Computed values

the reaction SiH2Br* → SiH2* + Br* on Si-terminated hexagonal MoSi2(10-11); harmonic transition-state theory on RPBE//rev-vdW-DF2 (remark: the surface itself rearranges); log10 of the reverse rate coefficient in s⁻¹ per surface site at 300 °C, for unit coverages of the reacting species: 7.1
MoF6* + Al* -> MoF5* + AlF* on Mo (110); harmonic transition-state theory on rev-vdW-DF2 (remark: this method missed its lab check on barriers; the barrier may be too low, as DFT didn't follow the whole path); log10 of the reverse rate coefficient in s⁻¹ per surface site at 300 °C, for unit coverages of the reacting species: -11.4
the reaction HCl* → Cl* + H* on Ru(0001); harmonic transition-state theory on RPBE//rev-vdW-DF2 (remark: no saddle was found on the path); log10 of the reverse rate coefficient in s⁻¹ per surface site at 300 °C, for unit coverages of the reacting species: -1.0; log10 of the reactive sticking coefficient at 300 °C: -2.3
SiHF* → SiH* + F* on Si-terminated C54-TiSi2(111) (17.6 preadsorbed Si/nm²), 1.36 nm² surface supercell; harmonic transition-state theory on optB88-vdW//rev-vdW-DF2 (remark: the same calculation in rev-vdW-DF2 missed its lab check on clean surfaces' barriers; the surface itself rearranges; the layer rearranges into a lower form than its reference; an adsorbed state may be short-lived; the layer has a lower arrangement that the search missed; the search may have missed a lower arrangement of the layer); log10 of the reverse rate coefficient in s⁻¹ per surface site at 300 °C, for unit coverages of the reacting species: 4.6
the reaction SiH4* → SiH3* + H* on Rh(111) precovered with 7.0 Cl per nm², 1.01 nm² cell; harmonic transition-state theory on RPBE//rev-vdW-DF2 (remark: an adsorbed state may be short-lived); log10 of the reverse rate coefficient in s⁻¹ per surface site at 300 °C, for unit coverages of the reacting species: 13.1